Compound; Case; Method; d_min(C-Mo) [Å]; Bader charge q_B of the C impurity [e]; Volume of the Voronoi polyhedron around the C solute [Å^3]
bcc Mo Σ23 asymmetric GB (40.5°, (5 -14 3)/(-5 -13 6)) with an interstitial C atom; site ranked 25 of 82 from the most stable by a learned potential, 0.66 solute atoms per nm²; r2SCAN; 2.00; -1.55; 9.9